Computed values

molybdenum cluster (n = 5) on a bare monoclinic-phase WO3(001) substrate, lowest form found, unreacted with the surface / PBEsol (remark: the same calculation in r2SCAN+rVV10 missed its lab check; includes a change of depth between the clusters; rests on an intact structure that is metastable against reacting with the surface) / E_3 + E_2 − E_N (adsorbed clusters, N the total number of atoms): -0.13 eV